crystal & case & theory & remark & result \\
\hline
α-cristobalite SiO2(101) surface with a single-silanol density of 4.9 nm⁻² & reaction O-Ru(C5H5)(CO)2* + H2O → O-Ru(OH)(CO)2* + CpH (co-reactant's ligand exchange; following O-H* + RuCpEt(CO)2 → O-Ru(C5H5)(CO)2* + C2H6; the grafted Ru is bonded to one O of the surface), surface cell area 1.63 nm² & RPBE//r2SCAN+rVV10 & not checked against measurements & reactant adsorption energy (negative if bound) -0.16 eV; overall reaction energy, from separated reactants to separated products 1.65 eV; ΔE_rxn from the separated reactants to the separated products, at the most favourable site found 1.17 eV; ΔE_rxn from the separated reactants to the adsorbed products, prior to desorption 0.92 eV; E_des of the gaseous product 0.73 eV \\
amorphous InGaZnO4 & O atom (bonded to 1 In, 2 Ga and 1 Zn; 3.44 Å from the defect) at interstitial H (charge +1; as a hydroxyl; nearest metals Zn at 2.2 Å, Ga at 2.4 Å, In at 2.7 Å, Ga at 2.8 Å and In at 2.9 Å) & r2SCAN & not checked against measurements; a learned potential made the glass; without the cell's charged background, about 0.2 eV higher per unit of positive charge; with the core hole its sign may differ & initial-state ΔBE(O 1s) vs. the O mean in the defect-free film 0.35 eV; initial-state O 1s core-level shift (CLS) from the same atom's binding energy in the pristine structure 0.04 eV \\